When RuNiF6 (#149) is calculated with PBEsol, the E_form is -1.66 eV atom⁻¹.
We ran PBEsol on Au2Ag4Pd3Mn2 (#12) (AFM, alternating (001) planes) and found that its mean density of states in a window of roughly ±0.4 eV centred on EF is 0.419 states/eV per atom, its maximum atom-resolved spin moment is 4.061 μ_B and its energy relative to the FM-initialized state is 25.20 meV per Mn atom.
We ran PBEsol+DMFT on NbS3 (Cmcm) and found that its largest persistent d-electron local moment in the paramagnet is 0.072 μ_B, its largest unscreened (instantaneous) d-shell local moment is 1.641 μ_B and its effective mass enhancement is 1.076.
We ran MACE-MPA-0+D3(BJ) (machine-learned potential) on ordered CuBS0.5Se1.5 (#1) and found that its E_form is -0.20 eV atom⁻¹.
When CuC2N3 (Pnma) is calculated with GAM (remark: doubtful), the mh* (harmonic average over directions) is 1.232 m_e.
We ran MS-PBEl on Al4CoNb2 (#8) and found that its calculated E_gap is 0.00 eV.
When MnCrNb2 (#225) is calculated with SevenNet-l3i5 (machine-learned potential), the volume is 14.7 Å³ per atom.
We ran r2SCAN on Tl2BaO4 (#63) (uniaxial strain ∥ [001]: +0.5%) and found that its longest Ba–X distance (X = first-shell neighbor) is 3.006 angstrom and its mean ε_trans is -0.198 %.
When AlAuV4B2 (#187) is calculated with PBEsol, the E_form is -0.30 eV atom⁻¹.
When Mo9TiTa2 (#71) (cell parameters taken from Hf2TiMo9) is calculated with HSE06, the calculated E_gap is 0.00 eV.
We ran LDA on Ba2PbTeO6 (C2/m) and found that its calculated E_gap is 1.95 eV.
When C6H8Cl2N2Ni (#13) is calculated with LDA, the electron band mass is 2.10 m_e.
When lutetium oxide (Lu2O3) (#63) (biaxially strained by -2% in the (010) plane) is calculated with PET-MAD-S 1.6+D3(BJ) (machine-learned potential), the strain energy is 9.795 meV atom⁻¹ and the average in-plane stress (σxx + σyy)/2 (tensile > 0) is -6.661 GPa.
We ran PBEsol on SrZrSe3 (Pnma) (+1% uniaxial strain along [001]) and found that its strain energy is 0.467 meV atom⁻¹ and its σ_uniaxial (tensile > 0) is 0.614 GPa.
When Sr4CuAuAs2 (I4mm) is calculated with WC (remark: doubtful: it includes the strain energy of another functional's geometry), the E_form is -0.74 eV atom⁻¹.
We ran LDA on In2ZnGeAs4 (#121) and found that its E_form is -0.15 eV atom⁻¹.